Computed values

[LAK on r2SCAN geometries] amorphous GaZnO_x (Ga/Zn = 1/5), O atom (bonded to 1 Ga and 3 Zn; 2.70 Å from the defect) at interstitial H (charge -1; as a hydroxyl; nearest metals Zn at 2.4 Å, Zn at 2.5 Å, Zn at 2.5 Å, Zn at 2.6 Å and Ga at 2.8 Å) (remark: such values missed their lab check; a learned potential made the glass; metals trap two of the electrons, and in HSE06 such forms are almost never as stable as charge +1; includes a lasting rearrangement of the glass): quadrupole coupling C_Q of ¹⁷O = 3.09 MHz
[PBE0-D3(BJ)//ωB97X-D3(BJ) (ωB97X-V for some structures)] vapor-phase conversion of WF6 to W(CH3C(O)O)F5 by protonolysis with CH3C(O)OH (byproduct HF) (remark: the same calculation in ωB97M-V missed its lab check on activation energies): activation enthalpy at 298 K (from separated reactants, singlet path) = 45.8 kJ/mol
[rev-vdW-DF2 with HSE06 band edges] Al3GaP4 (P-43m, no. 215), Nb_Ga, ordered compound, μ_i set to the pure elements (remark: not checked against measurements): formation energy with Fermi level in mid gap = 2.09 eV, most stable charge with Fermi level in mid gap = 0.00 e
[DFT-r2SCAN] AlOs (Pm-3m, no. 221), antimony diffusion by exchange with a vacancy, occupying the Al lattice site, associated with a missing Al atom: Bader charge of Sb (at the transition state) = 0.69 e, magnetic moment of Sb (at the transition state) = 0 μB, relaxation volume (at the transition state) = 7.7 Å³, shortest Sb-Os distance (at the transition state) = 2.61 Å, shortest Sb-Al distance (at the transition state) = 3.03 Å
[r2SCAN+rVV10] H-passivated Ge(110), one H per top Ge, with 0.7 nm⁻² O added by adsorption, reaction O(g) → O(surface), 1.36 nm² supercell (remark: this method missed its lab check on metals): mean reaction energy (from zero up to this coverage) = -5.38 eV
[RPBE on r2SCAN geometries] (100) surface of copper, initially bare, with 7.9 chlorine atoms added per square nanometer, recoil ejection of Cl from the surface, 1.01 nm² slab at 0 K, outermost Cl launched along the outward normal, 4 bonds to substrate Cu (remark: the same calculation in r2SCAN missed its lab check on differences between elements' cohesive energies): frozen-atom removal energy (to take neutral Cl far away with every atom frozen) = 2.56 eV
[BEEF-vdW on rev-vdW-DF2 geometries] clean Nb(110), ordered monolayer of the thiol C8H18S (R-SH → RS* + ½ H2, R = octyl), 5.21 molecules per square nanometre, with 2 in the computational cell (remark: this kind of calculation missed its lab check; such changes were mostly too negative): change in work function on coating = -2.22 eV
[DFT-PBEsol] β-Si3N4(0001) with 6.0 NH2 and 6.0 NH per nm², band of the antisymmetric N-H stretch of hydrogen-bonded NH2 bonded to Hf and Si (one mode per cell) at the reacting site before the step N-HfCl3* + N2H4 → N-HfCl2(NHNH2)* + HCl (earlier: HfCl4 binds at N-H and loses Cl as HCl), 1.5 nm² cell (remark: not checked against measurements; rough, from few k-points): infrared intensity (per cell, summed over both in-plane directions) = 350 km/mol
[DD-PBE0 on HSE06 geometries] monoclinic ZrO2, (La_Zr–N_O) defect complex, charge -1, spin 1/2, on the O site with 4 Zr at a mean 2.21 Å, about C1 symmetry, nucleus: O with 3 Zr at 2.05 to 2.17 Å, 2.85 Å from the atom with the most spin (remark: this charge is never the stable one): isotropic ¹⁷O hyperfine coupling a = -6.65 MHz, axial ¹⁷O hyperfine coupling b (A∥ = a + 2b) = -4.90 MHz, quadrupole coupling eQVzz/h of ¹⁷O = -0.59 MHz, net spin on the atom (in its Voronoi cell) = 0.029 electrons
[r2SCAN-D4//ωB97X-D3(BJ)] gaseous AlH2(OSiH3), name: dihydrido(siloxo)aluminium (remark: not checked against measurements; this method's vertical and adiabatic electronic energies are in an impossible order, so at least one is poor): vertical ionization energy = 9.95 eV, adiabatic ionization energy = 9.99 eV
[PBEsol on r2SCAN geometries] excess Mg atom in non-crystalline Ta4N5, starting positions at the largest voids, after relaxation, mean over sites (remark: not checked against measurements; a learned potential made the glass; the glass settled further at some sites; an estimate, as the glass settled further at some sites): solution energy (against bulk Mg) = -0.40 eV
[DFT-HSE06] MgO, (F_O–Ti_Mg) defect complex, charge 0, spin 3/2, about Cs symmetry, nucleus: F with 3 Mg at 2.00 to 2.04 Å and 1 Ti at 2.28 Å, part of the defect, 2.28 Å from the atom with the most spin (remark: in a test radical the isotropic part was over 25% off the all-electron value): isotropic ¹⁹F hyperfine coupling a = 207 MHz, axial ¹⁹F hyperfine coupling b (A∥ = a + 2b) = -12.6 MHz